Calculated properties

Compound & System & Method & Remark & Bond length averaged over the stretching bonds [Å] \\
\hline
amorphous InGaZnO4 with 6.9 OH per nm² & band of the W-O stretch of O bonded to Ga and W (mixed with the Ga-O stretch of O bonded to Ga and W; one mode per cell) at the reacting site after the step O-WF5* + H2O → O-WF4(OH)* + HF (earlier: WF6 binds at O-H and loses F as HF), 1.2 nm² cell & rev-vdW-DF2 & one small patch, and a learned potential made the glass; the product may have lower forms & 1.813 \\
β-Si3N4(0001) with NH2 and NH coverages of 6.0 and 6.0 nm⁻² & band of the antisymmetric N-H stretch of weakly hydrogen-bonded NH2 bonded to Si (one mode per cell) at the reacting site before the step N-H* + SiCl4 → N-SiCl3* + HCl, 1.5 nm² cell & DFT (PBEsol) & - & 1.023 \\